Simulation summary

We ran rev-vdW-DF2//r²SCAN+rVV10 on the reaction MoCl5 → MoCl4* + Cl* at a full inhibitor layer of butanoic acid (bound by nPrCOOH → C4H7O2* + ½ H2; 5.6 per nm²) on bare (100) face of TiN (in-plane cell area 1.78 nm²) (remark: not checked against measurements; an unconfirmed saddle) and found that its ΔE_TS (vs. separated reactants) is 1.03 eV and its increase in TS energy caused by the inhibitor, relative to the uninhibited surface, each at its best site is 5.86 eV.
When the reaction HfCl4 → HfCl3* + Cl* at a full inhibitor layer of (3-aminopropyl)triethoxysilane (bound by APTES → SiC7H18NO2* + C2H5O*; 1.3 per nm²), less one molecule per cell, on clean (110) facet of W (in-plane cell area 1.48 nm²) is calculated with optB88-vdW//r²SCAN+rVV10 (remark: not checked against measurements), the ΔE_TS (vs. separated reactants) is -2.79 eV, the activation barrier relative to the adsorbed state is 0.20 eV, the increase in TS energy caused by the inhibitor, relative to the uninhibited surface, each at its best site is -0.34 eV and the energy change of reaction from isolated reactants to adsorbed products is -2.82 eV.